Computed values

1. polar orthorhombic (Pca21) HfO2 with La on 12.5% of the cation sites and compensating vacancies on 3.12% of the O sites, with the dopants filling adjacent cation planes in turn, normal to the polar phase's c axis, stress-free, Hf28La4O62 cell, single domain, axis 1 the long one and 3 along the polarization as counted from fluorite: r2SCAN+rVV10 (remark: not checked against measurements; the polar phase is strongly distorted) elastic stiffness C44 76 GPa, elastic stiffness C55 71 GPa, elastic stiffness C66 93 GPa
2. amorphous In-Ga-Zn-O (In:Ga:Zn = 2:3:1), O atom (bonded to 1 In, 2 Ga and 1 Zn; 3.59 Å from the defect) at an O vacancy (charge 0; the missing O was bonded to 1 In, 1 Ga and 1 Zn; nearest metals In at 1.8 Å, Ga at 2.0 Å, Zn at 2.2 Å, In at 3.3 Å and In at 3.5 Å): LAK on r2SCAN geometries (remark: such values missed their lab check; a learned potential made the glass; includes a lasting rearrangement of the glass) ¹⁷O quadrupolar coupling constant C_Q -3.11 MHz
3. ordered ZnSe0.25S0.75 (P-43m), iodine substituting for sulfur (I_{S}), chemically ordered alloy: HSE06 hybrid DFT (remark: this method missed its lab check) upper limit of the stable charge-state range 1 e, minimum stable charge state 0.00 e
4. AlN(10-10) with one NH2 on each surface Al atom and one H on each surface N atom, N atom (in H7N3Ta; bonded to 2 H and Ta; one of 2 alike) of the adsorbed product of the step N-H* + N-Ta(NH2)4* → (N)2Ta(NH2)3* + NH3 (earlier: TaCl5 binds at N-H and loses Cl as HCl, then NH3 replaces the grafted group's Cl with NH2, releasing HCl (four times)), surface coverage 1.08 nm⁻²: r2SCAN+rVV10 (remark: one NH2 had gained or lost an atom beforehand, which the equation doesn't show; the product may have lower forms) d(N–H) 1.01 Å, d(N–Ta) 2.02 Å, height relative to the topmost heavy atom of the surface before adsorption 2.6 Å
5. near-interface C dangling bond (three C–Si back bonds) in Al2O3/4H-SiC(0001) after Cl addition, 1.0 Å into the 4H-SiC from its (000-1) carbon-face interface with Al2O3 (interface 2): HISS (remark: one site in one model; a metastable level in HSE06; a lower structure may be missing; includes a wider rearrangement of the stack; involves a charge that breaks a bond of the interface's own; the carrier is trapped on other atoms nearby; the same calculation in HSE06 missed its lab check) Et − Ev (0/-2), 4H-SiC 1.34 eV, Et − Ev (-1/-2), 4H-SiC 0.83 eV
6. shorted metal/ferroelectric/metal capacitor with a tetragonal PbTiO3 (001) film (space group P4mm) between a SrO-ended SrRuO3(001) bottom contact and a Pt(001) top contact, 17 cation planes thick, ending in TiO2, cubic perovskite SrRuO3 and fcc Pt strained to fit the film, abrupt single-domain model, polarized away from the top interface, reached by spontaneous reversal from the opposite polarity, at the interface that the polarization points toward: r2SCAN+rVV10 (remark: not checked against measurements; the film reconstructed here) areal number density of film Ti to electrode O contacts 6.6 per nm², length of the shortest contact between titanium in the film and oxygen in the electrode 1.80 Å, average Ti–O contact length (Ti in the film, O in the electrode) 1.80 Å, areal number density of film O to electrode Sr contacts 26.6 per nm², length of the shortest contact between oxygen in the film and strontium in the electrode 3.00 Å, average O–Sr contact length (O in the film, Sr in the electrode) 3.00 Å
7. TiI4 adsorbed at the bare (-111) face of monoclinic HfO2, adsorbed without dissociation, 0.76/nm²: r2SCAN+rVV10 (remark: not checked against measurements; at best metastable, as a reacted form is lower in r2SCAN+rVV10) adsorption energy E_ads (negative = exothermic) -3.23 eV
8. F/Ge(100)-(2×1) with F-Ge-Ge-F dimers, etch step (*Ge)2(*GeF)GeF + NH3(g) → (*Ge)2(*GeF)Ge(NH2) + HF(g) (NH3 replacing F), supercell cross-section 1.28 nm²: transition-state theory on r2SCAN+rVV10 (remark: this method missed its lab check on barriers; a lower path may exist; the products lie above the transition state) log10 of the rate of passage through the TS in s⁻¹ per free site from the gas-phase reactant at 1 Torr and 600 °C 4.6, log10(k/s⁻¹) for barrier crossing from the adsorbed state at 25 °C 6.6, log10(k/s⁻¹) for barrier crossing from the adsorbed state at 250 °C 9.0, log10(k/s⁻¹) for barrier crossing from the adsorbed state at 600 °C 10.3
9. initially clean Al(110) surface with Br at a coverage of 17.8 × 10¹⁴ cm⁻², recoil ejection of Br from the surface, kick along the outward normal to the Br atom, which has 1 Br-Al bond to the surface and is outermost, 0.90 nm² cell at 0 K, one trajectory after a recoil of 5.424 eV, the departing fragment being the kicked atoms with any ligands that hung on them, less any that have broken away: r2SCAN molecular dynamics restoring force on the departing fragment at 168.86 fs 1.78 eV/Å, restoring force on the departing fragment at 200.03 fs 1.67 eV/Å, restoring force on the departing fragment at 261.52 fs -1.56 eV/Å, restoring force on the departing fragment at 292.68 fs 1.51 eV/Å
10. bare Co(0001), ordered monolayer of the alkyne C20H38 (R-C≡CH → RCC* + ½ H2, R = octadecyl), 3.81 molecules per nm², 1 per cell: rev-vdW-DF2 (remark: not checked against measurements; uncertain by about 0.2 μB) change in the ferromagnetic slab's spin magnetic moment on monolayer formation -1.8 μB per molecule
11. isolated W adatom on W(110) with 0.25 ML of Mo substituted into the surface layer: DFT (PBEsol) (remark: the same calculation in r2SCAN+rVV10 missed its lab check on metal adatoms; the added element's arrangement is assumed) atomic adsorption energy with respect to the isolated atom (negative means binding) -7.610 eV
12. Ru (P63/mmc), cleavage through a sheet of Co on Ru sites in the (0001) plane, 7.9 Co per nm² or 1 per 2 primitive cells of the plane, neutral cell, cut between atomic planes 2.13 Å apart: PBEsol on rescaled r2SCAN geometries (remark: not checked against measurements; may be of another magnetic state) relaxed work of separation W_sep (both surfaces combined) 5.86 J/m²
13. amorphous In-Ga-Zn-O (In:Ga:Zn = 3:1:1), In atom (bonded to 6 O; 3.76 Å from the defect) at interstitial H (charge -1; as H on metal; nearest metals In at 1.7 Å, Ga at 2.4 Å, Ga at 2.9 Å, In at 2.9 Å and In at 3.2 Å): r2SCAN meta-GGA (remark: such values missed their lab check, which had only other elements; a learned potential made the glass; usually not the lowest form at this charge) ¹¹⁵In NMR quadrupolar coupling parameter C_Q 162 MHz, ηQ 0.83
14. zinc-blende boron nitride, oxygen–sulfur complex (O_{N}–S_{N}), charge +1, spin 1/2, about Cs symmetry, nucleus: S with 4 B at 1.70 to 1.79 Å, part of the defect, 1.7 Å from the atom with the most spin: DD-PBE0 on HSE06 geometries (remark: this charge is never the stable one) ³³S nuclear quadrupole coupling constant -1.49 MHz, spin density integrated over the atom's Voronoi cell 0.060 electrons
15. single extra Rh atom in B- and P-containing silicate glass (BPSG) with 3 B and 2 P per 14 Si, ground-state site in each structural model, averaged over models: HSE06 on r2SCAN geometries (remark: not checked against measurements; the glass is a bond-switching model; inside a band) (3+/2+) triple donor level above the valence band -0.42 eV
16. rhombohedral LaAlO3 (R-3c), Ni on Al's site, in its lowest form at each charge: r2SCAN meta-GGA (remark: rough, as the host's stress is far from linear; not checked against measurements) relaxation volume for q = +1, EF at the VBM -0.4 Å³, relaxation volume for q = +1, EF at the CBM -1.4 Å³, ∂E^f/∂ε_biax, (001) plane, tensile ε > 0, q = +1, EF = VBM 0 meV/%, slope of defect formation energy vs. tensile strain, uniaxial stress along [100], charge +1, Fermi level at the valence band edge 0 meV/%
17. one H₂O added to a-In-Ga-O (In:Ga = 3:1), either as a molecule or as 2 OH, at a site beside a void where it rests at charge 0 as two hydroxyls, with O bonded to In at 2.06 Å, In at 2.16 Å, and O bonded to In at 2.17 Å, In at 2.21 Å, Fermi level at the conduction band minimum, against water vapour: DD-PBE0 (remark: a learned potential made the glass; not checked against measurements, and a related check on crystals missed; without dispersion; one site in one model; includes a lasting rearrangement of the glass) charged-state formation energy (q = 0) -0.90 eV
18. hydroxylated anatase TiO2 (001) facet with 4.7 singly coordinated OH groups per nm², C atom (bonded to 2 H and 2 C) of intact adsorbed Si(nPr)(OMe)3, surface coverage 0.78 nm⁻²: r2SCAN+rVV10 (remark: the real surface's full reconstruction is left out) distance from C to its nearest bonded H neighbour 1.09 Å, largest bond length d(C–H) 1.10 Å, shortest C–C bond 1.52 Å, longest C–C bond length 1.53 Å, height relative to the topmost heavy atom of the surface before adsorption 1.7 Å
19. a shorted capacitor of polar (Pca21) Hf0.5Zr0.5O2 (001) between Mo(110) electrodes, 8 cation planes thick, ordered alloy, bcc Mo strained to fit the film, abrupt single-domain model, polarization counted from cubic fluorite, with W in place of the metal of the electrode's first plane at its top interface, polarized away from the top interface, planes counted from the interface that the polarization points away from: r2SCAN+rVV10 (remark: not checked against measurements) PDOS of cation plane 7 at the Fermi level 0.0082 per eV per cation, PDOS of cation plane 8 at the Fermi level 0.15 per eV per cation
20. hydroxylated h-La2O3(0001) (10.0 OH nm⁻²), band of the Hf-O stretch of OH bonded to Hf and two La (mixed with the skeletal bend at La bonded to eight O; bend of OH bonded to three La; one mode per cell) at the reacting site before the step O-H* + O-HfCl3* → (O)2HfCl2* + HCl (earlier: HfCl4 binds at O-H and loses Cl as HCl), supercell cross-section 1.2 nm²: r2SCAN+rVV10 (remark: one of several forms of this termination) average length of the stretching bonds 2.106 Å, Cartesian force constant of the bonded pair projected onto the bond axis 6.9 eV/Å², participation of the named motion in the band 29 %
21. HfS2/CuInP2Se6 heterostructure (monolayer on polar monolayer), √3×√3 on 1×1, rotated 30°, polar layer strained to match, dipole switched from pointing away from HfS2 to pointing toward it: r2SCAN+rVV10 (remark: not checked against measurements) ΔE per unit area -0.73 meV/Å², ESP step change (top-side vacuum minus bottom-side vacuum) 0.710 V, change in valence band alignment (VBM of HfS2 referenced to the polar layer's VBM) -0.315 eV, variation of the conduction band offset (CBO), taken as HfS2 minus the polar layer -0.335 eV, change in the average electrostatic potential at the HfS2 atoms relative to that at the polar-layer atoms 0.335 V
22. bare (111)-oriented Ir, band of the C-C stretch of CH3 bonded to C (2 modes per cell) at the reacting site after the step ZnEt* → Zn* + Et* (earlier: ZnEt2 dissociates at its bond to Et), supercell cross-section 1.0 nm²: rev-vdW-DF2 (remark: not checked against measurements; the product may have lower forms) out-of-plane IR intensity per cell 2.1 km/mol
23. monolayer MoSe2 with an adsorbed In_3 cluster, most favorable stacked or standing-up configuration: r2SCAN+rVV10 smallest In-In separation within the cluster 2.96 Å, shortest bond length to surface Se 3.09 Å, Bader net charge on the supported cluster (positive = electron-deficient) 0.57 e, μ_spin(cluster), Hirshfeld 2.0 Bohr magnetons, adhesion energy relative to the free cluster frozen in its supported geometry (positive = bound) 1.08 eV
24. MoF5 adsorbed on Si-terminated tetragonal MoSi2(112) precovered with 6.5 Cl per nm², 1.24 nm² cell: rev-vdW-DF2 (remark: this method missed its lab check on clean surfaces; the surface itself rearranges; the layer rearranges into a higher form than its reference, and a lower one may exist; may include a further rebuilding of the surface; it binds differently on the clean surface) adsorption energy penalty vs. the clean surface (positive = weaker binding) 1.55 eV
25. intermediate of the gas-phase silylation Pt(CH3)2(cod) + SiH2Cl2 → Pt(SiHCl2)(CH3)(cod) + CH4, singlet, whose only reacting bonds are the old Pt-C and the new Pt-Si; cod: 1,5-cyclooctadiene: r2SCAN-D4//ωB97X-D3(BJ) (remark: not checked against measurements) enthalpy change from the free reactants at 298 K -18.4 kJ mol⁻¹
26. transition state of the gas-phase oxidative addition CoCp(CO) + HBr → CoHCpBr(CO), on the S = 1 surface: ωB97X-D3(BJ) distance between the Br and H atoms of the bond being broken 1.92 Å, MBO(Br–H) for the breaking bond 0.24, r_Co–Br (forming bond) 2.40 Å, Co–Br Mayer bond order (forming bond) 0.79, r_Co–H (forming bond) 1.50 Å, Co–H Mayer bond order (forming bond) 0.60
27. C2H5-precovered (3.7 nm⁻²), Al-terminated RuAl(100) with adsorbed RuCl2(CO)3, cell cross-section 1.07 nm^2: rev-vdW-DF2 (remark: this method missed its lab check on clean surfaces; the layer rearranges into a higher form than its reference, and a lower one may exist) E_ads (negative if bound) -3.49 eV
28. amorphous indium-gallium oxide (1:2 In:Ga), O atom (bonded to 1 In and 2 Ga; 3.34 Å from the defect) at an O vacancy (charge +2; the missing O was bonded to 2 Ga; nearest metals Ga at 1.9 Å, Ga at 2.7 Å, Ga at 2.8 Å, In at 2.8 Å and Ga at 3.1 Å): r2SCAN meta-GGA (remark: such values missed their lab check; a learned potential made the glass; the sign means little, as η is near 1) ¹⁷O quadrupolar coupling constant C_Q 4.07 MHz, ηQ 0.98
29. Co(Me-amd)2 adsorbed on Si-terminated CoSi2(111) precovered with 2.7 N(CH3)2 per nm², 1.49 nm² cell, Me-amd: N,N'-dimethylacetamidinate: optB88-vdW//rev-vdW-DF2 (remark: the same calculation in rev-vdW-DF2 missed its lab check on clean surfaces; an adsorbed state may be short-lived) E_ads (negative if bound) -3.19 eV, adsorption energy penalty vs. the clean surface (positive = weaker binding) 0.90 eV
30. O vacancy with 2 neighboring O replaced by 2 N, near the a-SiO2/a-InGaZnO4 interface, 3.3 Å into the a-InGaZnO4 from interface 1: HSE06 hybrid DFT (remark: one site in one model) net spin magnetic moment in charge state +4 2 Bohr magnetons, Hirshfeld spin moment of the N atom carrying the most spin, charge state +4 1.06 Bohr magnetons
31. silanol-terminated SiO2 (α-cristobalite, (101) face) with 4.9 single ≡Si–OH sites per nm², C atom (bonded to 3 H and C; one of 8 alike) of intact adsorbed Zr(OiPr)4, surface coverage 0.61 nm⁻²: r2SCAN ΔSCF on r2SCAN+rVV10 geometries (remark: its lab check passed, but had no case like this; at best metastable, as a reacted form is lower) binding energy Eb of the carbon 1s level with respect to the vacuum level of the surface without adsorbates (calibrated to one measured line) 290.01 eV
32. InGaZnO4 (amorphous, quench rate = 3 K/ps), Ga atom (neighbours O at 1.81, 1.84, 1.86 and 1.88 Å; nearest metal Zn at 2.95 Å), defect-free quenched configuration #6: r2SCAN ΔSCF (remark: not checked against measurements; a learned potential made the glass) core-electron binding energy shift ΔCEBE of Ga 2p from the Ga mean in the defect-free film 0.07 eV